1. the gas-phase ion-pair formation e⁻ + SiCl → Si⁺ + Cl⁻ + e⁻: r2SCAN-D4//ωB97X-D3(BJ) (remark: not checked against measurements) thermochemical threshold Eth(0 K) 9.17 eV
2. the gas-phase dissociative electron attachment e⁻ + LaH2(NH2) → LaH2 + NH2⁻: B2GP-PLYP-D3(BJ)//ωB97X-D3(BJ) (remark: not checked against measurements) thermochemical threshold Eth(0 K) 3.50 eV
3. electron-induced heterolytic cleavage BaCl2 → BaCl⁺ + Cl⁻ in the gas phase: CCSD(T)//ωB97X-D3(BJ) (remark: not checked against measurements) thermochemical threshold Eth(0 K) 6.41 eV
4. the gas-phase dissociative electron attachment e⁻ + AlCl2(OSiH3) → AlCl(OSiH3)⁻ + Cl: B2GP-PLYP-D3(BJ)//ωB97X-D3(BJ) (remark: not checked against measurements) thermochemical threshold Eth(0 K) 2.91 eV
5. gas-phase dissociative ionization e⁻ + dmap → CH2NMe2 + MeCHO⁺ + 2 e⁻, parent molecule: 1-dimethylamino-2-propoxyl radical: PBE0-D3(BJ)//ωB97X-D3(BJ) (remark: not checked against measurements) thermochemical threshold Eth(0 K) 10.09 eV
6. gas-phase dissociative ionization e⁻ + MoO(OMe)2 → Mo(OMe)2 + O⁺ + 2 e⁻: ωB97M-V//ωB97X-D3(BJ) (remark: not checked against measurements; a ground state's spin is unsure) thermochemical threshold Eth(0 K) 20.44 eV
7. gas-phase ion-pair formation e⁻ + i-C3F7OCH3 → CF3CF(O)CF3⁻ + CH3⁺ + e⁻, parent molecule: heptafluoroisopropyl methyl ether: r2SCAN-D4//ωB97X-D3(BJ) (remark: not checked against measurements) thermochemical threshold Eth(0 K) 9.32 eV
8. gas-phase dissociative electron attachment e⁻ + Si(NMe2)2(OH) → Si(NMe2)2 + OH⁻: PBE0-D3(BJ)//ωB97X-D3(BJ) (remark: not checked against measurements) thermochemical threshold Eth(0 K) 1.90 eV